formula; space group; case; functional; remark; ⁹¹Zr Fermi contact term A_iso [MHz]
monoclinic ZrO2; P21/c; Sc on Zr's site next to a vacancy of O, charge +2, spin 1/2, on the O site with 3 Zr at a mean 2.09 Å, about C1 symmetry, nucleus: Zr with 7 O at 2.03 to 2.27 Å, 2.22 Å from the atom with the most spin; HSE; "the isotropic part is numerically unsure by about 3 MHz; the isotropic part lacks core polarization"; 6.73